When the (001) face of tetragonal potassium tetrafluoronickelate(II) (I4/mmm) (t_film = 19.4 Å) is calculated with HSE (remark: not the ground state), the net spin moment is 0.29 μB/atom.

We ran LDA on cubic Al1 Dy1 (Pm-3m) and found that its net spin moment is 2.58 μB/atom.

We ran GGA-PBEsol on tetragonal Co2 Ga5 Hf1(100) (I4/mmm) (t_film = 7.8 Å) and found that its net spin moment is 0.00 μB/atom.

We ran r²SCAN on monoclinic Co1 Fe2 Ni2 Pd1 (C2/m) and found that its net spin moment is 1.58 μB/atom.

When cubic manganese ditelluride(001) (Pa-3) (t_film = 12.6 Å) is calculated with GGA-PBEsol, the net spin moment is 0.69 μB/atom.

We ran HISS on tetragonal Br5 Cs2 Mo1 O1 (I4mm) and found that its net spin moment is 0.11 μB/atom.

We ran r²SCAN+rVV10 on orthorhombic Al2 Mn1 O8 W1(100) (Cmmm) (t_film = 9.3 Å) (remark: doubtful: the cell isn't fully relaxed) and found that its net spin moment is 0.25 μB/atom.

We ran GGA-PBEsol on orthorhombic Cu1 Fe5 Ni6(010) (Cmmm) (t_film = 10.5 Å) and found that its net spin moment is 1.46 μB/atom.

When tetragonal Fe1 Ni1(100) (P4/nmm) (t_film = 4.9 Å) is calculated with GGA-PBEsol, the net spin moment is 1.68 μB/atom.

When orthorhombic Gd2 O5 Zr1(001) (Cmcm) (t_film = 16.3 Å) is calculated with GGA-PBEsol, the net spin moment is 1.75 μB/atom.

When tetragonal Ba3 Ir1 O7(100) (P4/mbm) (t_film = 3.9 Å) is calculated with r²SCAN (remark: doubtful), the net spin moment is 0.09 μB/atom.

When SmTiGe (I4/mmm) is calculated with r²SCAN (remark: doubtful: the cell isn't fully relaxed), the net spin moment is 2.37 μB/atom.

When CoPt2Ni (I4/mmm) is calculated with r²SCAN+rVV10, the net spin moment is 0.96 μB/atom.

When tetragonal Cl1 K1 Mo1 O5 P1(100) (P4/nmm) (t_film = 12.9 Å) is calculated with r²SCAN, the net spin moment is 0.11 μB/atom.

When PuGe3 (Pm-3m) is calculated with r²SCAN (remark: not the ground state), the net spin moment is 1.24 μB/atom.

We ran r²SCAN on monoclinic Ga1 Ni8 Pt2(110) (C2/m) (t_film = 3.5 Å) and found that its net spin moment is 0.62 μB/atom.